Cs4BaSrCd2As4 (space group I-42m) by GGA-PBEsol → electron effective mass 0.14 m_e
C1 Mg2 Ni4 (space group I4₁/amd) by MACE-MPA-0 (machine-learned potential) → elastic constant C44 62.46 GPa, Poisson's ratio (Hill average) 0.281, longitudinal speed of sound in a polycrystal 6.014 km/s, transverse speed of sound in a polycrystal 3.320 km/s, elastic Debye temperature 482.6 K
Ag2GaBO4 (space group I-4) by r2SCANh → theoretical widest gap near the Fermi level 1.743 eV, theoretical gap between filled and empty levels 1.743 eV
Ge1 Si5 (space group P2/c) by HSE → theoretical smallest direct gap 1.076 eV
GaBNP, Zn substituting for Ga in a sheet, 1 in 8 by LDA (remark: doubtful: the moment doesn't fit the electron count, so bands are partly filled on this k-mesh) → net spin moment of the cell 0.697 μB, largest spin moment on one atom 0.338 μB
Hf1 P2 Y1 (space group R-3m), (11-20) slab, 7.6 Å slab by r2SCAN+SOC → density of states within about 0.2 eV of the Fermi level 0.407 states/eV per atom
Ni1 Si1 Th1 (space group I4₁md) by MS-PBEl → density of states within about 0.2 eV of the Fermi level 0.853 states/eV per atom
Br1 H1 O1 Sr1 (space group C2/m), (010) slab, 6.4 Å slab by HSE → surface energy 0.40 J/m2
Ca2Ti2SnO8 (space group C2/m), (100) surface, 10.4 Å film by HSE → electron affinity 0.58 eV
Ti4Zn (space group I4/mmm) by r²SCAN → lattice constant a 2.883 Å, lattice constant c 19.92 Å
Hf1 Se1 Te1 (space group P1), neutral vacancy on the Se sublattice (site 1 of 5), 30-atom cell, chemical potentials of the pure elements by r2SCAN+D3(BJ) → formation energy 4.24 eV
Ir1 Ti1 (space group Cmcm), (010) slab, 4.1 Å slab by r²SCAN → mean distance to the nearest neighbour 2.602 Å, distance between the film's outermost nuclei 2.131 Å, shortest distance between two atoms 2.602 Å
ordered Ga₀.₇₅Al₀.₂₅P₀.₃₇₅As₀.₆₂₅ (space group Pm), neutral vacancy on the As sublattice (site 2 of 5), 32-atom cell, chemical potentials of the pure elements by SCAN+rVV10 (remark: doubtful: it includes the strain energy of another functional's geometry) → formation energy 3.90 eV
ScMnGe (space group I4/mmm), (001) surface, 13.4 Å film by PBEsol+SOC → magnetic moment 0.49 μB/atom
As1 Ca1 Cu1 (space group P-62m), (10-10) slab, 5.8 Å slab by r2SCAN+D4 → theoretical band gap 0.00 eV
Ca3Au3PSb2 (space group P-62m) by r²SCAN → density 7.948 g/cm³, mean distance to the nearest neighbour 2.828 Å, lattice constant a 7.315 Å, lattice constant c 4.443 Å, mean distance from Au to its 12 nearest neighbours 3.155 Å